We ran HSE06 on r²SCAN geometries on a Zn atom (bonded to 4 O; to 5 O without the defect; 3.12 Å from the defect) at an O vacancy (charge +2; the missing O was bonded to 2 In and 1 Ga; nearest metals In at 2.5 Å, Ga at 3.0 Å, In at 3.0 Å, Zn at 3.1 Å and In at 3.3 Å) in a-InGaZnO4 (low density, 5.53 g/cc) (remark: such values missed their lab check; a learned potential made the glass) and found that its electric quadrupole interaction constant C_Q(⁶⁷Zn) is 25.9 MHz.